Computed values

hydroxylated α-Al₂O₃(0001), with 15.3 bridging OH per nm², reaction O-H* + WCl6 → O-WCl5* + HCl (first ligand exchange), cell area 1.37 nm² by r2SCAN+rVV10 (remark: the saddle covers only a later part of the step; charges from the smooth valence density) → Bader charge of the reacting W atom at the transition state 2.56 e, Bader charge of the reacting Cl atom at the transition state -0.62 e